{"formula": "rhombohedral Bi2Se3", "sg": "R-3m", "case": "Bi-site Al, dopant-favourable growth limit, (Δμ_Al, Δμ_Bi) = (-2.26, -0.88) eV with respect to the elements", "xc": "r²SCAN+rVV10 with HSE06 band edges", "remark": "not checked against measurements", "formation energy (charge 0, Fermi level at VBM) [eV]": 0.55, "defect formation energy with EF halfway between the VBM and CBM [eV]": 0.55}
{"formula": "InAl3As4", "sg": "P-43m", "case": "I on As's site, an ordered alloy, in the growth that favours it most, with chemical potentials relative to the elements of -1.06 eV for I and -0.76 eV for As", "xc": "r²SCAN with HSE06 band edges", "remark": "not converged with the cell's size; not checked against measurements", "formation energy (charge +2, Fermi level at VBM) [eV]": 0.07, "formation energy (charge +1, Fermi level at VBM) [eV]": 1.73, "formation energy (charge 0, Fermi level at VBM) [eV]": 3.42, "defect formation energy with EF halfway between the VBM and CBM [eV]": 2.22}
{"formula": "rutile TiO2", "sg": "P42/mnm", "case": "Ti-site Fe, dopant-favourable growth limit, (Δμ_Fe, Δμ_Ti) = (-2.59, -7.76) eV with respect to the elements", "xc": "r²SCAN with HSE06 band edges", "remark": "a lower state may be missing; the defect may not keep this charge in a larger cell; not checked against measurements", "formation energy (charge +4, Fermi level at VBM) [eV]": 0.26}
{"formula": "HfZrO4", "sg": "Cmmm", "case": "Co at an interstitial site, using elemental reference phases for the atomic chemical potentials", "xc": "HSE06", "remark": "a lower state may be missing; a hybrid suits this metal reservoir poorly; not checked against measurements", "formation energy (charge -1, Fermi level at VBM) [eV]": 8.21}
{"formula": "Ga7AlAs8", "sg": "F-43m", "case": "As-site P, ordered alloy, 16e site, 1 Al + 3 Ga neighbours at a mean 2.45 Å, most favourable growth conditions, Δμ_P = -1.15 eV and Δμ_As = -0.9 eV relative to the elements", "xc": "r²SCAN with HSE06 band edges", "remark": "not checked against measurements", "formation energy (charge 0, Fermi level at VBM) [eV]": 0.12, "defect formation energy with EF halfway between the VBM and CBM [eV]": 0.12}
{"formula": "MgZn3Se4", "sg": "P-43m", "case": "Mg-site Cu, ordered phase of the alloy, optimal growth conditions for incorporation, chemical potentials of -0.15 eV (Cu) and -2.69 eV (Mg) relative to their elemental references", "xc": "r²SCAN with HSE06 band edges", "remark": "not checked against measurements", "formation energy (charge +1, Fermi level at VBM) [eV]": 0.18, "formation energy (charge 0, Fermi level at VBM) [eV]": 0.56, "formation energy (charge -1, Fermi level at VBM) [eV]": 1.56, "defect formation energy with EF halfway between the VBM and CBM [eV]": 0.24}
{"formula": "Pb2ZrTiO6", "sg": "R3m", "case": "Pb-site vanadium, Wyckoff 3a site with 9 O neighbours, mean distance 2.77 Å, under the most favourable growth conditions, Δμ_V = -3.65 eV and Δμ_Pb = 0 eV relative to the elemental phases", "xc": "r²SCAN with HSE06 band edges", "remark": "a lower state may be missing; not checked against measurements", "formation energy (charge -1, Fermi level at VBM) [eV]": 7.03}
{"formula": "Aurivillius-phase SrBi2Ta2O9", "sg": "Cmc21", "case": "Bi-site Au, dopant-favourable growth limit, (Δμ_Au, Δμ_Bi) = (0, -1.73) eV with respect to the elements", "xc": "r²SCAN with HSE06 band edges", "remark": "not checked against measurements", "formation energy (charge +3, Fermi level at VBM) [eV]": -0.50, "formation energy (charge +2, Fermi level at VBM) [eV]": 0.41, "formation energy (charge 0, Fermi level at VBM) [eV]": 2.15, "formation energy (charge -1, Fermi level at VBM) [eV]": 4.88, "formation energy (charge -2, Fermi level at VBM) [eV]": 7.29, "defect formation energy with EF halfway between the VBM and CBM [eV]": 2.15}
{"formula": "c-BN", "case": "N-site Br, dopant-favourable growth limit, (Δμ_Br, Δμ_N) = (-1.08, -2.63) eV with respect to the elements", "xc": "r²SCAN with HSE06 band edges", "remark": "not converged with the cell's size; not checked against measurements", "formation energy (charge +1, Fermi level at VBM) [eV]": 9.66, "formation energy (charge 0, Fermi level at VBM) [eV]": 14.79, "formation energy (charge -1, Fermi level at VBM) [eV]": 20.54}
{"formula": "rhombohedral Sb2Te3", "sg": "R-3m", "case": "Ba on Sb's site, in the growth that favours it most, with chemical potentials relative to the elements of -4 eV for Ba and 0 eV for Sb", "xc": "r²SCAN+rVV10 with HSE06 band edges", "remark": "an unsure finite-size correction; not checked against measurements", "formation energy (charge -1, Fermi level at VBM) [eV]": 1.11, "defect formation energy with EF halfway between the VBM and CBM [eV]": 0.89}
{"formula": "1T-HfS2", "sg": "P-3m1", "case": "Br on S's site, in the growth that favours it most, with chemical potentials relative to the elements of -1.53 eV for Br and -1.85 eV for S", "xc": "r²SCAN+rVV10 with HSE06 band edges + a hydrogenic model with r²SCAN's band mass", "remark": "not checked against measurements", "formation energy (charge 0, Fermi level at VBM) [eV]": 0.42}
{"formula": "BiSbTe3", "sg": "P2/m", "case": "Bi-site Gd, ordered phase of the alloy, optimal growth conditions for incorporation, chemical potentials of -3.86 eV (Gd) and -0.34 eV (Bi) relative to their elemental references", "xc": "r²SCAN+rVV10 with HSE06 band edges", "remark": "an unsure finite-size correction; the guest's 4f shell is frozen; not checked against measurements", "formation energy (charge 0, Fermi level at VBM) [eV]": 0.23, "defect formation energy with EF halfway between the VBM and CBM [eV]": 0.23}
{"formula": "Al2SbAs", "sg": "P-4m2", "case": "Ag at an interstitial site, ordered alloy, at the chemical-potential limit that minimizes the defect formation energy, μ_Ag = 0 eV referenced to the element", "xc": "r²SCAN+rVV10 with HSE06 band edges", "remark": "a lower state may be missing; the defect may not keep this charge in a larger cell; not checked against measurements", "formation energy (charge +2, Fermi level at VBM) [eV]": 1.10}
{"formula": "rhombohedral BaTiO3", "case": "Ti-site Mo, dopant-favourable growth limit, (Δμ_Mo, Δμ_Ti) = (0, -3.87) eV with respect to the elements", "xc": "r²SCAN with HSE06 band edges", "remark": "not checked against measurements", "formation energy (charge +2, Fermi level at VBM) [eV]": -5.50, "formation energy (charge +1, Fermi level at VBM) [eV]": -2.79, "formation energy (charge 0, Fermi level at VBM) [eV]": 0.10, "formation energy (charge -1, Fermi level at VBM) [eV]": 3.05, "defect formation energy with EF halfway between the VBM and CBM [eV]": -1.54}
{"formula": "trigonal LiNbO3", "case": "Nb-site Fe, dopant-favourable growth limit, (Δμ_Fe, Δμ_Nb) = (-2.64, -7.72) eV with respect to the elements", "xc": "r²SCAN with HSE06 band edges", "remark": "not checked against measurements", "formation energy (charge +4, Fermi level at VBM) [eV]": -2.88, "formation energy (charge +3, Fermi level at VBM) [eV]": -1.64, "formation energy (charge +2, Fermi level at VBM) [eV]": -0.03, "formation energy (charge +1, Fermi level at VBM) [eV]": 0.99, "formation energy (charge 0, Fermi level at VBM) [eV]": 2.14, "formation energy (charge -1, Fermi level at VBM) [eV]": 4.41}
{"formula": "Al7BN8", "sg": "Cm", "case": "B-site Ce, ordered structure, atoms exchanged with the bulk elements", "xc": "HSE06", "remark": "not converged with the cell's size; a hybrid suits this metal reservoir poorly; not checked against measurements", "formation energy (charge -2, Fermi level at VBM) [eV]": 7.87}
{"formula": "wurtzite BeO", "sg": "P63mc", "case": "interstitial Pt, in the growth that favours it most, with chemical potentials relative to the elements of 0 eV for Pt", "xc": "r²SCAN with HSE06 band edges", "remark": "a lower state may be missing; an unsure finite-size correction; not checked against measurements", "formation energy (charge +4, Fermi level at VBM) [eV]": 1.26, "formation energy (charge +3, Fermi level at VBM) [eV]": 3.27, "formation energy (charge +2, Fermi level at VBM) [eV]": 5.54, "formation energy (charge -3, Fermi level at VBM) [eV]": 34.59, "formation energy (charge -4, Fermi level at VBM) [eV]": 43.39}
{"formula": "Mg3CdTe4", "sg": "P-43m", "case": "Cd-site Fe, ordered phase of the alloy, optimal growth conditions for incorporation, chemical potentials of -0.1 eV (Fe) and -0.93 eV (Cd) relative to their elemental references", "xc": "r²SCAN+rVV10 with HSE06 band edges", "remark": "not checked against measurements", "formation energy (charge +1, Fermi level at VBM) [eV]": -0.21, "formation energy (charge 0, Fermi level at VBM) [eV]": 0.56, "formation energy (charge -1, Fermi level at VBM) [eV]": 2.97, "defect formation energy with EF halfway between the VBM and CBM [eV]": 0.56}
{"formula": "sellaite (MgF2)", "case": "F-site O, using elemental reference phases for the atomic chemical potentials", "xc": "HSE06", "remark": "not checked against measurements", "formation energy (charge +3, Fermi level at VBM) [eV]": 1.96}
{"formula": "Zn4SeS3", "sg": "P-43m", "case": "Co on Zn's site, an ordered alloy, in the growth that favours it most, with chemical potentials relative to the elements of 0 eV for Co and -0.91 eV for Zn", "xc": "r²SCAN with HSE06 band edges", "remark": "not checked against measurements", "formation energy (charge 0, Fermi level at VBM) [eV]": 0.13, "formation energy (charge -1, Fermi level at VBM) [eV]": 2.67, "formation energy (charge -2, Fermi level at VBM) [eV]": 6.67, "defect formation energy with EF halfway between the VBM and CBM [eV]": 0.13}
{"formula": "Dy2O3", "sg": "Ia-3", "case": "interstitial Pd, with the pure elements as reservoirs", "xc": "HSE06", "remark": "a lower state may be missing; a hybrid suits this metal reservoir poorly; the guest's 4f shell is frozen; not checked against measurements", "formation energy (charge 0, Fermi level at VBM) [eV]": 3.62, "formation energy (charge -2, Fermi level at VBM) [eV]": 13.08}
{"formula": "cubic La2O3", "case": "Na at an interstitial site, optimal growth conditions for doping, Na at 0 eV on a chemical-potential scale where the pure element is 0", "xc": "r²SCAN with HSE06 band edges", "remark": "a lower state may be missing; not checked against measurements", "formation energy (charge +1, Fermi level at VBM) [eV]": -2.53, "defect formation energy with EF halfway between the VBM and CBM [eV]": -0.07}
{"formula": "InAl3P4", "sg": "P-43m", "case": "In-site C, ordered phase of the alloy, optimal growth conditions for incorporation, chemical potentials of 0 eV (C) and -0.76 eV (In) relative to their elemental references", "xc": "r²SCAN with HSE06 band edges", "remark": "not checked against measurements", "formation energy (charge +1, Fermi level at VBM) [eV]": 2.44, "formation energy (charge 0, Fermi level at VBM) [eV]": 4.04, "formation energy (charge -1, Fermi level at VBM) [eV]": 5.84, "defect formation energy with EF halfway between the VBM and CBM [eV]": 3.65}
{"formula": "MgZnSe2", "sg": "P-4m2", "case": "Bi on Mg's site, an ordered alloy, in the growth that favours it most, with chemical potentials relative to the elements of 0 eV for Bi and -2.22 eV for Mg", "xc": "r²SCAN+rVV10 with HSE06 band edges + a polaron self-interaction correction", "remark": "not checked against measurements", "formation energy (charge 0, Fermi level at VBM) [eV]": 1.59}